Calculated properties

Si(100)-(2×1), with one H on each dimer atom, reaction Si-H* + AlMe2(OiPr) → Si-AlMe(OiPr)* + CH4 (ligand exchange on a hydrogen-ended surface), 1.18 nm² cell by r²SCAN+rVV10 (remark: not checked against measurements) → ΔE_ads before reaction (negative if bound) -0.55 eV, overall reaction energy, from separated reactants to separated products -0.79 eV, ΔE_rxn from the separated reactants to the adsorbed products, prior to desorption -0.99 eV, product desorption energy 0.20 eV
Nb in place of one Ni atom 4.0 Å below the Ni/Si-terminated NiSi(111) surface, axes b < a < c by rev-vdW-DF2 → height of the niobium atom over the uppermost atoms of the pristine surface -3.74 Å, Nb off-centering distance 0.34 Å, closest niobium–silicon contact distance 2.44 Å, closest niobium–nickel contact distance 2.69 Å, Bader charge of the niobium atom 0.74 e, Δr_max (host atoms) 0.33 Å
gas-phase reaction W(CO)5(NCMe) → W(CO)4(NCMe) + CO, NCMe: acetonitrile by r²SCAN-D4//PBE0-D3(BJ) (remark: this method missed its lab check) → bond-breaking enthalpy at 298 K 188.3 kJ/mol
gas-phase dipolar dissociation e⁻ + RuH(CO)3 → RuH(CO)2⁻ + CO⁺ + e⁻ by CCSD(T)//ωB97X-D3(BJ) (remark: not checked against measurements) → thermochemical threshold at 0 K 13.58 eV
interstitial hydrogen in amorphous indium gallium zinc oxide (In:Ga:Zn = 1:1:2), 162-atom sample no. 1 by r²SCAN (remark: a learned potential made the glass; not checked against measurements) → E_mean over all O sites − E_min (lowest found), charge state +1 0.73 eV, σ(E) across all O sites at charge +1 0.35 eV
hexagonal indium mononitride (InN) (P6_3mc), Sn substituting for N at an IDB*-type inversion domain boundary on (10-10), charge -1 by r²SCAN (remark: not checked against measurements) → segregation energy at the site closest to the fault plane (negative = bound) 0.129 eV, segregation energy at the lowest-energy site near the fault (negative = bound) -0.008 eV
gaseous GaBr3(py)⁺, doublet, cation of: tribromo(pyridine)gallium by ωB97X-D3(BJ) → net Hirshfeld charge on the Ga atom 0.43 e, least positive bromine partial atomic charge (Hirshfeld) -0.08 e, most positive stockholder (Hirshfeld) charge of any Br atom 0.08 e, Hirshfeld charge on the pyridine ligand 0.49 e, Hirshfeld atomic spin population of gallium 0.01, least positive Hirshfeld spin population of any bromine atom 0.00
lone Ag ad-atom on Cu(111) by r²SCAN+rVV10 (remark: this method missed its lab check on barriers) → surface migration energy by the hopping mechanism, easiest direction 0.043 eV